Simulation summary

## SrRuO₃ in Cm, monoclinic, (110)-oriented surface, outermost layer Sr, subsurface O and Sr, from the bulk band edges
r2SCAN meta-GGA results
ionization energy: 2.76 eV

## InGaS₃ in Cmc2₁, orthorhombic, Va_Ga center
HSE06 hybrid DFT results
transition level above valence band (+3/+1): 0.81 eV
transition level below conduction band (+3/+1): 1.96 eV
transition level above valence band (+1/-1): 1.71 eV
transition level below conduction band (+1/-1): 1.06 eV
transition level above valence band (-1/-3): 1.90 eV
transition level below conduction band (-1/-3): 0.87 eV